Simulation summary

PBE run on CsRbGeF6(110) in F-43m, slab thickness = 6.4 Å finished: electron affinity = 2.04 eV
PET-OMAD-S (machine-learned potential) run on SnGeSi4(010) in Cm, 4.0 Å layer with hydrogen surface passivation finished: surface energy relative to the bulk and H2 molecules = 0.194 J/m²